## reaction RuCp(CO)2* → Ru(CO)2* + (Cp)* on Ru(10-15)
rev-vdW-DF2 results
Ru–C distance in the transition state, breaking bond: 2.61 Å
rigid-slab imaginary frequency at the first-order saddle point, given as a positive number: 79 cm⁻¹
Bader charge on the adsorbate in the transition state (net): -0.83 e
ZPE correction to the forward barrier: 0.02 eV